DFT results

r2SCAN+rVV10 run on amorphous HfO2 with 6.7 OH per nm², reaction Hf(NMe2)4 → HfC8H24N4(H)* (in which the surface's O-H bond parts, with what it took from the surface in brackets; Hf(NMe2)4 = tetrakis(dimethylamido)hafnium) at a full inhibitor layer of bis(dimethylamino)dimethylsilane (bound by SiMe2(NMe2)2 + H* → SiC4H12N* + C2H7N; 1.7 per nm²), 1.19 nm² cell (remark: one patch of a glass that a learned potential made) finished: reacting N-H distance at the transition state = 1.24 Å, reacting O-H distance at the transition state = 1.27 Å